{"formula": "clean Cu(111)", "case": "surface Cu atom (bonded to 9 Cu, and to I of the adsorbate; level with the adsorbate-free surface's top heavy atom; one of 10 alike) beside reacted SnI4 (split into I2Sn (on Cu) and 2 × I (on Cu)), θ = 1.14 nm⁻²", "xc": "r2SCAN ΔSCF on r2SCAN+rVV10 geometries", "remark": "its lab check passed, but had no case like this; other products may be lower", "BE(Cu 2p3/2) relative to the Fermi edge with single-line experimental calibration [eV]": 932.72, "XPS chemical shift of Cu 2p3/2 from the substrate component [eV]": -0.08, "Cu 2p3/2 core-level shift excluding final-state screening, relative to the same line of the substrate [eV]": -0.24, "relaxation contribution to the Cu 2p3/2 chemical shift with respect to the substrate peak [eV]": 0.16}